Calculated properties

According to r2SCAN+rVV10, a short-circuited metal-ferroelectric-metal capacitor of P4mm PbTiO₃(001) with RuO₂-terminated SrRuO₃(001) as the metal (17 cation planes thick, ending in PbO, cubic perovskite SrRuO3 strained to fit the film, abrupt single-domain model) (remark: the same calculation in HSE06 missed its lab check; a band edge is near the Fermi level in r2SCAN+rVV10, so carriers may spill into the film) has an EC − EF at the interface that the polarisation points away from of 1.37 eV, a Schottky barrier for electrons ΦBn (P toward the contact) of 0.04 eV, a p-type SBH (polarization away from the interface) of 0.62 eV and a φBp at the interface where P points from the film into the electrode of 1.94 eV.
According to HSE06, W on Ga's site in beta-Ga2O3 in C2/m (charge +2, spin 1/2, on the Ga site with 6 O at a mean 2.00 Å, about Cs symmetry, nucleus: O with 1 W at 1.91 Å and 2 Ga at 1.93 Å, 1.91 Å from the atom with the most spin) has a spin-up minus spin-down p occupation in the atom's PAW sphere of -0.014 electrons.